First-principles data

According to DFT (PBEsol), PbMn4Ba2Ge3 (space group Amm2) has an E_mix (ref. BaMn2Ge2 and BaMn2Pb2, both I4/mmm) of 27.14 meV atom⁻¹, a ν_H of 0.270, a longitudinal sound speed in the polycrystalline material of 3.669 km s⁻¹, a polycrystalline transverse sound velocity of 2.059 km s⁻¹ and a θ_D^el of 246.4 K.